DFT results

1. NiRu (100) surface (C2/m), 16.7 Å thin film: DFT-LDA electron work function 5.34 eV